Calculated properties

ZrTiMo2Si4 (Pmm2, orthorhombic), under uniaxial strain of +1% in the [001] direction by GGA-PBE => density of states within about 0.2 eV of the Fermi level 0.592 states/eV per atom, energy relative to the unstrained cell 0.598 meV/atom, uniaxial stress, positive in tension 1.243 GPa
B2 AlCo (Pm-3m) by GGA-PBE => density of states within about 0.2 eV of the Fermi level 0.441 states/eV per atom, mean Fermi velocity 3.130 10⁵ m/s